{"compound": "ZrLiS2", "space_group": "R3m, rhombohedral", "method": "LDA", "mean atomic volume [Å3/atom]": 17.2}
{"compound": "vanadium dioxide(R)", "system": "ferromagnetic configuration", "method": "rSCAN", "density of electronic states g(E) within roughly 0.4 eV on either side of the Fermi level [states/eV per atom]": 0.473, "electron spin polarization in an energy window around E_F [%]": 99.99, "largest local magnetic moment (spin contribution) [Bohr magnetons]": 0.941}
{"compound": "BiSb3Te6", "space_group": "Cm, monoclinic", "method": "PBE+D3(BJ)", "shortest Bi nearest-neighbour distance [Å]": 3.069, "longest Bi bond length in the first coordination shell [Å]": 3.204}
{"compound": "TiZr2HfO8", "space_group": "I-42m, tetragonal", "system": "+1.5% strain applied along the [100] axis", "method": "mBJ", "electron effective mass [m_e]": 3.74}
{"compound": "Ni5Te8", "space_group": "C2/m, monoclinic", "method": "PET-OMat-S (machine-learned potential)", "E_form [eV per atom]": -0.22}
{"compound": "MoReS3Se", "space_group": "P3m1, trigonal", "system": "at p = 6 GPa", "method": "LDA", "density of electronic states g(E) within roughly 0.2 eV on either side of the Fermi level [states/eV per atom]": 0.514}
{"compound": "NbBiNaKO6", "space_group": "Pmmm, orthorhombic", "method": "rSCAN", "remark": "doubtful", "density of electronic states g(E) within roughly 0.2 eV on either side of the Fermi level [states/eV per atom]": 0.061}
{"compound": "MgZnSn2O6", "space_group": "Pmc21", "method": "LDA", "calculated min. direct gap [eV]": 1.314}
{"compound": "stannous sulfate", "system": "2D slab", "method": "PBEsol", "ionization potential (IP) [eV]": 8.01}
{"compound": "cubic potassium hexafluorosilicate", "space_group": "Fm-3m, cubic", "lab value": "density 2.665 g/cm³ (hieratite), a = 8.184 Å (hieratite, X-ray powder diffraction)", "method": "PBE", "calculated density [g/cm3]": 2.574, "⟨d_NN⟩ [Å]": 1.991, "a [Å]": 8.283, "⟨d_NN⟩ (K site, 12-fold coordination) [Å]": 2.950}
{"compound": "fluorite-type CoSi2", "space_group": "Fm-3m", "method": "RPBE+SOC", "density of electronic states g(E) within roughly 0.2 eV on either side of the Fermi level [states/eV per atom]": 0.344, "average Fermi velocity [10⁵ m/s]": 7.453}
{"compound": "Pt2AgIn", "space_group": "P4/mmm", "method": "MACE-MPA-0 (machine-learned potential)", "E_form [eV per atom]": -0.30}